{"compound": "polar orthorhombic (Pca21) ZrO2 with Be on 3.12% of the cation sites and compensating vacancies on 1.56% of the O sites", "system": "clamped to the polar phase's (001) plane at +2% biaxial strain, in its own lowest orientation, one quasi-random Zr31BeO63 cell", "method": "PBEsol", "remark": "not checked against measurements", "ΔE vs. polar Pca21 film [meV per formula unit]": -2.0}
{"compound": "monoclinic (P21/c) Hf0.5Zr0.5O2 with Be on 3.12% of the cation sites and compensating vacancies on 1.56% of the O sites", "system": "clamped to the polar phase's (001) plane at +2% biaxial strain, in its own lowest orientation, one quasi-random Zr16Hf15BeO63 cell", "method": "LDA", "remark": "not checked against measurements", "ΔE vs. polar Pca21 film [meV per formula unit]": -76.3}
{"compound": "Gd:HfO2 in the antipolar Pbca phase, 6.25 cation% Gd, with compensating V_O on 1.56% of O sites", "system": "polar-phase (111) in-plane lattice, ε∥ = +3%, this phase in its lowest-energy epitaxial orientation, single quasirandom Hf30Gd2O63 supercell", "method": "HSE06 on r2SCAN+rVV10 geometries", "remark": "not checked against measurements", "ΔE vs. polar Pca21 film [meV per formula unit]": -2.4}
{"compound": "Mg-doped m-HfO2 (P21/c), 3.12 cat% Mg, with 1.56% compensating O vacancies", "system": "polar-phase (001) in-plane lattice, ε∥ = +2%, this phase in its lowest-energy epitaxial orientation, single quasirandom Hf31MgO63 supercell", "method": "PBEsol", "remark": "not checked against measurements", "ΔE vs. polar Pca21 film [meV per formula unit]": -91.4}